Calculations on the (1 0 0) facet of TiVCo2Si2 (Pmn2_1, orthorhombic) (3.6 Å film) with MACE-MPA-0 (machine-learned potential) yield a surface energy γ of 2.33 J/m^2.

Calculations on the (1 1 0) facet of antifluorite dimagnesium stannide (Fm-3m, cubic) (4.8 Å film) with PBEsol yield a surface energy γ of 0.62 J/m^2.

With PBE, we obtain for the (100) surface of CsO3Cl (Pmn21) (16.4 Å film) a surface energy γ of 0.12 J/m^2.

With PBEsol, we obtain for the (1 1 0) facet of IrMn (P4/mmm, tetragonal) (3.7 Å film) (remark: doubtful: it includes the strain energy of another functional's geometry) a surface energy γ of 3.16 J/m^2.

With optB88-vdW, we obtain for the (1 0 0) facet of HfGeO4 (hafnium germanate) (Cmmm, orthorhombic) (13.1 Å film) (remark: doubtful: it includes the strain energy of another functional's geometry) a surface energy γ of 1.08 J/m^2.

With PBE, we obtain for the (1 1 1) facet of cesium hexaiodostannate(IV) double perovskite (13.3 Å film) (remark: doubtful: it includes the strain energy of another functional's geometry) a surface energy γ of 0.04 J/m^2.

Calculations on the (110) surface of zinc-blende BP (F-43m) (8.0 Å film) with MACE-MPA-0+D3(BJ) (machine-learned potential) yield a surface energy γ of 2.20 J/m^2.

Calculations on the (1 0 0) facet of PdZnAl4 (I422, tetragonal) (12.4 Å film) with PET-OMat-S (machine-learned potential) yield a surface energy γ of 0.93 J/m^2.